At the r2SCAN, with HSE06's ε∞ level, Gd5Y3O12 (C2) shows a highest longitudinal piezoelectric g constant of 1.5 mV m/N, a highest piezoelectric coupling k² for thickness-longitudinal vibration of 0.0 %, a maximum thickness-shear mode (TSM) coupling k² of 0.0 % and a highest thin-film figure of merit for energy harvesting (e31,f²/ε) of 0.0 GPa.

At the DFT-r2SCAN level, Co3Sn7 (Im-3m) shows a cell volume per atom of 19.3 Å³/atom.

At the r2SCAN+rVV10 level, tin(II) oxide (SnO) (Pmn2_1) shows a G of 15 GPa and an elastic modulus of 37 GPa.

At the DFT-r2SCAN level, the schafarzikite-type MgSb2O4(110) surface shows a surface energy σ of 0.35 J m⁻².

According to derived from AMSET without the carriers' screening of phonons (r2SCAN's bands fitted to HSE06's, with spin-orbit coupling), and from the phonons' Boltzmann equation (r2SCAN+rVV10), AgBe2GaTe4 (I-42m) has a peak n-type ZT at 900 K with the lattice thermal conductivity scaled from 300 K of 0.378.

At the Boltzmann equation in r2SCAN level, Ca3Sn2O7 (Cmc21) shows a wave-like tunneling fraction of the lattice thermal conductivity at 300 K from the Boltzmann transport equation with r2SCAN of 13.46 %, a r2SCAN Boltzmann-transport lattice thermal conductivity anisotropy (highest/lowest direction) at 300 K of 1.29, a smallest eigenvalue of the κ_L tensor at 300 K (r2SCAN-BTE) of 4.11 W/(m K), a mean relative phonon linewidth at 300 K (r2SCAN) of 2.0 % and a r2SCAN direction-averaged lattice thermal conductivity κ_L at 300 K of 4.76 W/(m K).

According to r2SCAN+rVV10, PdTi3Se6 (R-3) has a magnetic moment per atom of 0.00 μ_B/atom.

At the r2SCAN+rVV10 level, the K2TiTeS2(221) surface (Cmcm) shows a surface energy σ of 0.36 J m⁻².

At the DFT-r2SCAN level, Ba3O2Cl (C2/m) shows a formation energy per atom of -2.56 eV atom⁻¹.

According to DFT-r2SCAN, Hg4SeS3 (P-43m) has a D_calc of 7.55 g/cm3, an energy relative to competing phases of 28 meV atom⁻¹, a cohesion energy of 1.87 eV atom⁻¹ and a total density of states (TDOS) at E_F of 0.00 per eV per atom.

At the DD-r2SCANH with spin-orbit coupling level, Ag2BeSiTe4 (I-4) shows a DD-r²SCANH E_g(min. direct) − E_g(fundamental) of 0.15 eV.

According to strained cells' stresses (r2SCAN+rVV10), defect chalcopyrite zinc gallium sulfide has a P-wave modulus M as provided to AMSET of 98 GPa.

According to DFT-r2SCAN, Ba3CuZn3 (C2/m) has a formation energy per atom of -0.13 eV atom⁻¹.

At the r2SCAN, with independent particles level, Sc3Ti5N8 (R-3m) shows a 193 nm k value of the film of 1.88, an index of refraction of the film at 193 nm of 2.37 and a film thickness required to reach an optical density of 3 at 193 nm of 55 nm.

At the HSE06+D3, of the electrons alone, at long wavelengths level, thulium aluminium garnet (Tm3Al5O12) (Ia-3d) shows a birefringence magnitude of 0.000 and a refr. index of 1.812. In the lab, it shows a refractive index of 1.854 (garnet, single crystal, at 589 nm).

According to DFT-HSE06, Cd3BeSe4 (I-42m) has a calculated direct band gap of 2.03 eV and a calculated E_g (with SOC) of 1.89 eV.